Computed values

Hf₄SnPbAs₆ (I-42m), +0.8% biaxial strain parallel to (100) by SevenNet-l3i5 (machine-learned potential) => E(ε) − E(0) 1.764 meV atom⁻¹, average of the two in-plane principal stresses (tension taken as positive) 1.710 GPa
Sr₃Ca₃GeO₈ (C2/m), -1.5% biaxial strain parallel to (001) by r2SCAN meta-GGA => E(ε) − E(0) 5.347 meV atom⁻¹, average of the two in-plane principal stresses (tension taken as positive) -3.863 GPa
CsRbHOCl (P1), under biaxial strain of +1.5% in the (001) plane, other dimensions fixed by r2SCAN+D3(BJ) => E(ε) − E(0) 1.755 meV atom⁻¹, average of the two in-plane principal stresses (tension taken as positive) 0.658 GPa
Bi₃SbSe₂Te₄ (R3m), +0.75% [1-100] uniaxial strain by r2SCAN+D3(BJ) => E(ε) − E(0) 0.306 meV atom⁻¹, σ (uniaxial, tension positive) 0.410 GPa
InGa₃P₂Sb₂ (Pm), -4.5% [100] uniaxial strain by SevenNet-l3i5 (machine-learned potential) => E(ε) − E(0) 12.84 meV atom⁻¹, σ (uniaxial, tension positive) -3.440 GPa
LaAuSO2 (P21), -3.6% biaxial strain in the (001) plane, other dimensions held by r2SCAN meta-GGA => E(ε) − E(0) 20.53 meV atom⁻¹, average of the two in-plane principal stresses (tension taken as positive) -4.821 GPa
HgZnS₂ (Pna2₁), +2% biaxial strain parallel to (001) by Stillinger-Weber (force field) => E(ε) − E(0) 5.558 meV atom⁻¹, average of the two in-plane principal stresses (tension taken as positive) 2.046 GPa
Ta₃ZrW₂ (P4/mmm), +3% [001] uniaxial strain, lateral dimensions fixed by PET-OMAD-S (machine-learned potential) => E(ε) − E(0) 11.35 meV atom⁻¹, σ (uniaxial, tension positive) 6.663 GPa
zinc-blende beryllium selenide (F-43m), +1% biaxial strain parallel to (001) by r2SCAN+rVV10 => E(ε) − E(0) 1.468 meV atom⁻¹, average of the two in-plane principal stresses (tension taken as positive) 1.410 GPa
Ga4TeS3 (P3m1), -2.25% biaxial strain in the (0001) plane, other dimensions held by vdW-DF2 => E(ε) − E(0) 8.964 meV atom⁻¹, average of the two in-plane principal stresses (tension taken as positive) -2.377 GPa
Sn₂Si₇C (R3m), -0.75% biaxial strain parallel to (0001) by MACE-MPA-0 (machine-learned potential) => E(ε) − E(0) 1.105 meV atom⁻¹, average of the two in-plane principal stresses (tension taken as positive) -1.128 GPa
MgYAuGa (F-43m), +1% [110] uniaxial strain by DFT-LDA => E(ε) − E(0) 0.578 meV atom⁻¹, σ (uniaxial, tension positive) 0.921 GPa